Computed values

AM05 predicts that a Ga-on-Ir substitution in B2 IrAl in Pm-3m (sublattice concentration 1/16) has a density of states N(E) averaged over approximately EF ± 0.4 eV of 0.326 states/eV per atom. DFT (LDA) gives a (0 0 1)-oriented AgAl3 surface in P4/nmm (thickness t = 15.8 Å) (remark: doubtful: it includes the strain energy of another functional's geometry) a specific surface energy of 1.19 J m⁻².